When a wurtzite-type Al0.67Sc0.33N(0001) capacitor with Ti-terminated TiN(111) electrodes at zero bias (8 cation planes thick, ordered alloy with zigzag chains of the rarer cation, rock-salt TiN strained to fit the film, abrupt single-domain model, with Mo in place of the metal of the electrode's first plane at its top interface, polarized toward the top interface) is calculated with PBEsol with a finer k-mesh on r²SCAN+rVV10 geometries (remark: the same calculation in HSE06 missed its lab check; the electrode is strained by up to 5.6%), the n-type Schottky barrier with polarisation pointing away from the interface is 0.50 eV, the EC − EF at the interface that the polarisation points towards is 1.41 eV, the Schottky barrier for holes ΦBp (P away from the contact) is 2.38 eV and the hole barrier height for polarization directed toward the interface is 1.47 eV. When a shorted capacitor of wurtzite Al0.67Sc0.33N (0001) on Pt(111) and under Zr-ended ZrN(111) (8 cation planes thick, ordered alloy with zigzag chains of the rarer cation, fcc Pt and rock-salt ZrN strained to fit the film, abrupt single-domain model, polarized away from the top interface) is calculated with RPBE on r²SCAN+rVV10 geometries (remark: the same calculation in HSE06 missed its lab check), the n-type Schottky barrier with polarisation pointing away from the interface is 0.88 eV, the EC − EF at the interface that the polarisation points towards is 2.03 eV, the Schottky barrier for holes ΦBp (P away from the contact) is 2.16 eV and the hole barrier height for polarization directed toward the interface is 1.02 eV. We ran LDA on r²SCAN+rVV10 geometries on a shorted capacitor of wurtzite AlN (0001) between Ti-ended TiN(111) electrodes (8 cation planes thick, rock-salt TiN strained to fit the film, abrupt single-domain model, with 2/3 N added for each outermost cation at its top interface, polarized toward the top interface) (remark: the same calculation in HSE06 missed its lab check) and found that its n-type Schottky barrier with polarisation pointing away from the interface is 1.93 eV, its EC − EF at the interface that the polarisation points towards is 2.69 eV, its Schottky barrier for holes ΦBp (P away from the contact) is 2.41 eV and its hole barrier height for polarization directed toward the interface is 1.66 eV. We ran LDA on r²SCAN+rVV10 geometries on a Pt(001) top electrode / P4mm PbTiO3(001) / SrO-terminated SrRuO3(001) bottom electrode stack under short-circuit conditions (17 cation planes thick, ending in TiO2, cubic perovskite SrRuO3 and fcc Pt strained to fit the film, abrupt single-domain model, polarized away from the top interface) (remark: the same calculation in HSE06 missed its lab check; carriers spilled into the film in r2SCAN+rVV10, so barriers and fields reflect a pinned band edge, not the interface) and found that its n-type Schottky barrier with polarisation pointing away from the interface is 0.49 eV, its EC − EF at the interface that the polarisation points towards is -0.36 eV, its Schottky barrier for holes ΦBp (P away from the contact) is 1.09 eV and its hole barrier height for polarization directed toward the interface is 1.94 eV. When a short-circuited Pt(111)/Hf0.5Zr0.5O2(111)/Pt(111) capacitor with the film in the ferroelectric Pca2_1 phase (6 cation planes thick, ordered alloy, fcc Pt strained to fit the film, abrupt single-domain model, polarization counted from cubic fluorite, with 1 O added for each outermost cation at its top interface, polarized away from the top interface) is calculated with RPBE on r²SCAN+rVV10 geometries (remark: the same calculation in HSE06 missed its lab check; an electrode reconstructed), the n-type Schottky barrier with polarisation pointing away from the interface is 2.75 eV, the EC − EF at the interface that the polarisation points towards is 2.17 eV, the Schottky barrier for holes ΦBp (P away from the contact) is 1.36 eV and the hole barrier height for polarization directed toward the interface is 1.95 eV. When a shorted capacitor of polar (Pca21) ZrO2 (001) between Mo(110) electrodes (8 cation planes thick, bcc Mo strained to fit the film, abrupt single-domain model, polarization counted from cubic fluorite, with 1 O removed for each outermost cation at its top interface, polarized away from the top interface) is calculated with PBEsol with a finer k-mesh on r²SCAN+rVV10 geometries (remark: the same calculation in HSE06 missed its lab check), the n-type Schottky barrier with polarisation pointing away from the interface is 1.01 eV, the EC − EF at the interface that the polarisation points towards is 1.19 eV, the Schottky barrier for holes ΦBp (P away from the contact) is 2.84 eV and the hole barrier height for polarization directed toward the interface is 2.66 eV. When a shorted capacitor of polar (Pca21) Hf0.5Zr0.5O2 (111) between Ru(0001) electrodes (6 cation planes thick, ordered alloy, hcp Ru strained to fit the film, abrupt single-domain model, polarization counted from cubic fluorite, with Zr in place of all the outermost cations at its top interface, polarized away from the top interface) is calculated with TASK on r²SCAN+rVV10 geometries (remark: the same calculation in HSE06 missed its lab check), the n-type Schottky barrier with polarisation pointing away from the interface is 2.18 eV, the EC − EF at the interface that the polarisation points towards is 2.40 eV, the Schottky barrier for holes ΦBp (P away from the contact) is 3.14 eV and the hole barrier height for polarization directed toward the interface is 2.92 eV. When a wurtzite-type Al0.86Sc0.14N(0001) capacitor with N-terminated VN(111) electrodes at zero bias (8 cation planes thick, ordered alloy with zigzag chains of the rarer cation, rock-salt VN strained to fit the film, abrupt single-domain model) is calculated with HSE06 band edges on the r²SCAN+rVV10 line-up (remark: this method missed its lab check; an electrode reconstructed), the n-type Schottky barrier with polarisation pointing away from the interface is 3.07 eV, the EC − EF at the interface that the polarisation points towards is 3.25 eV, the Schottky barrier for holes ΦBp (P away from the contact) is 1.76 eV and the hole barrier height for polarization directed toward the interface is 1.59 eV. We ran LDA on r²SCAN+rVV10 geometries on a shorted capacitor of polar (Pca21) Hf0.5Zr0.5O2 (001) between Ta-ended TaN(111) electrodes (8 cation planes thick, ordered alloy, rock-salt TaN strained to fit the film, abrupt single-domain model, polarization counted from cubic fluorite, with 1/2 N added for each outermost cation at its top interface, polarized away from the top interface) (remark: the same calculation in HSE06 missed its lab check; an electrode reconstructed) and found that its n-type Schottky barrier with polarisation pointing away from the interface is 0.83 eV, its EC − EF at the interface that the polarisation points towards is 1.54 eV, its Schottky barrier for holes ΦBp (P away from the contact) is 3.18 eV and its hole barrier height for polarization directed toward the interface is 2.47 eV. We ran RPBE on r²SCAN+rVV10 geometries on a shorted capacitor of wurtzite Al0.67Sc0.33N (0001) on Mo(110) and under Ti-ended TiN(111) (8 cation planes thick, ordered alloy with zigzag chains of the rarer cation, bcc Mo and rock-salt TiN strained to fit the film, abrupt single-domain model, polarized away from the top interface) (remark: the same calculation in HSE06 missed its lab check; the top electrode is strained by up to 5.6%) and found that its n-type Schottky barrier with polarisation pointing away from the interface is 0.59 eV, its EC − EF at the interface that the polarisation points towards is 1.29 eV, its Schottky barrier for holes ΦBp (P away from the contact) is 2.43 eV and its hole barrier height for polarization directed toward the interface is 1.72 eV. When a tetragonal BaTiO3(001) thin film (space group P4mm) with chromium (001) top and bottom electrodes shorted together (16 cation planes thick, ending in TiO2 below and BaO above, bcc Cr strained to fit the film, abrupt single-domain model, polarized away from the top interface, reached by spontaneous reversal from the opposite polarity) is calculated with r²SCAN+rVV10 (remark: the same calculation in HSE06 missed its lab check; carriers spilled into the film in r2SCAN+rVV10, so barriers and fields reflect a pinned band edge, not the interface; electrons in the film probably pin an interface's barrier), the n-type Schottky barrier with polarisation pointing away from the interface is -0.49 eV, the EC − EF at the interface that the polarisation points towards is 0.03 eV, the Schottky barrier for holes ΦBp (P away from the contact) is 2.72 eV and the hole barrier height for polarization directed toward the interface is 2.20 eV. When a ferroelectric Pca2_1 Hf0.5Zr0.5O2(001) film sandwiched between Mo(110) electrodes under short-circuit conditions (8 cation planes thick, ordered alloy, bcc Mo strained to fit the film, abrupt single-domain model, polarization counted from cubic fluorite, with Al in place of the metal of the electrode's first plane at its top interface, polarized toward the top interface) is calculated with PBEsol on r²SCAN+rVV10 geometries (remark: the same calculation in HSE06 missed its lab check), the n-type Schottky barrier with polarisation pointing away from the interface is 1.22 eV, the EC − EF at the interface that the polarisation points towards is 0.43 eV, the Schottky barrier for holes ΦBp (P away from the contact) is 2.80 eV and the hole barrier height for polarization directed toward the interface is 3.59 eV.